{"compound": "ceria (ceric oxide)", "space_group": "Fm-3m", "method": "r²SCANh", "formation enthalpy [eV per atom]": -3.73, "observed": "formation enthalpy = -1088.7 kJ/mol, or -3.7612 eV/atom (298 K)"}